Simulation summary

PbLaAgSe3 in P21/m | r2SCAN | average distance from the Pb site to its 10 nearest neighbors: 3.395 Å